{"compound": "hydroxylated α-cristobalite SiO₂(101) (single silanols, 4.9 OH/nm²)", "system": "band of the rock of CH3 bonded to C (the highest in wavenumber of 3 such; one mode per cell) at the reacting site after the step O-SiMe3* + AlMe2(OiPr) → O-AlMe(OiPr)* + SiMe4 (earlier: SiMe3(NMe2) binds at O-H and loses NMe2 as HNMe2), cell area 1.6 nm²", "method": "rev-vdW-DF2", "remark": "not checked against measurements; the product may have lower forms", "integrated IR absorption intensity per cell, polarised along the surface normal [km/mol]": 3.9}